First-principles data

(0001)-oriented β-Si3N4 with 6.0 NH2 and 6.0 NH surface species per nm², band of the antisymmetric N-H stretch of weakly hydrogen-bonded NH2 bonded to Si (2 modes per cell) at the reacting site after the step N-H* + HfBr4 → N-HfBr3* + HBr, 1.5 nm² cell | r2SCAN+rVV10 (remark: such values missed their lab check in r2SCAN+rVV10; the product may have lower forms) | lowest harmonic normal-mode frequency within the band 3563 1/cm | ω_harm (highest mode of the band) 3583 1/cm
NH2-terminated α-cristobalite SiO2(101) (4.9 NH2/nm²), band of the Hf-N stretch of N bonded to two C and Hf (mixed with the rock of CH3 bonded to C; rock of CH3 bonded to N; the higher in wavenumber of 2 such; 2 modes per cell) at the reacting site after the step N-H* + Hf(NEtMe)4 → N-Hf(NEtMe)3* + HNEtMe, 1.6 nm² cell | r2SCAN+rVV10 (remark: such values missed their lab check in r2SCAN+rVV10; one of several forms of this termination; the product may have lower forms) | lowest harmonic normal-mode frequency within the band 564 1/cm | ω_harm (highest mode of the band) 571 1/cm | harmonic IR band position for out-of-plane polarization 571 1/cm | harmonic vibrational frequency (E ∥ surface) 566 1/cm